DFT-PBEsol run on Ba2TiSi2O8 in #100 finished: maximum effective transverse piezoelectric coefficient e31,f = 2.06 C/m²